DFT results

Calculations on amorphous Y2O3 on SiGe3 with DFT (r2SCAN) (remark: a learned potential made the glass; this method failed its lab check) yield an insulator density of 4.997 g/cm³ and a high-frequency dielectric constant of the insulator of 3.810. With DFT (r2SCAN), we obtain for a-Zr0.6Si0.4O2 in contact with ML WS2 (remark: a learned potential made the glass; this method failed its lab check) an insulator density of 3.829 g/cm³ and a high-frequency dielectric constant of the insulator of 3.316. Calculations on a-MgO0.86N0.1 in contact with GaAs with DFT (r2SCAN) (remark: a learned potential made the glass; this method failed its lab check) yield an insulator density of 2.930 g/cm³ and a high-frequency dielectric constant of the insulator of 3.139. Calculations on a-Mg0.7Si0.3O0.95N0.24 in contact with InAlAs2 with DFT (r2SCAN) (remark: a learned potential made the glass; this method failed its lab check) yield an insulator density of 2.810 g/cm³ and a high-frequency dielectric constant of the insulator of 2.908. With DFT (r2SCAN), we obtain for a-Y0.8Al0.2O1.5 in contact with GaAs (remark: a learned potential made the glass; this method failed its lab check) an insulator density of 4.629 g/cm³ and a high-frequency dielectric constant of the insulator of 3.567. With DFT (r2SCAN), we obtain for amorphous Mg0.7Al0.3O1.15 on GaN (remark: a learned potential made the glass) an insulator density of 2.891 g/cm³ and a high-frequency dielectric constant of the insulator of 2.761. With DFT (r2SCAN), we obtain for a-Zn0.8Si0.2O1.2 in contact with GaN (remark: a learned potential made the glass) an insulator density of 4.522 g/cm³ and a high-frequency dielectric constant of the insulator of 3.340. With DFT (r2SCAN), we obtain for a-Si0.9Ba0.1O1.38N0.35 in contact with GaN (remark: a learned potential made the glass) an insulator density of 2.746 g/cm³ and a high-frequency dielectric constant of the insulator of 2.503.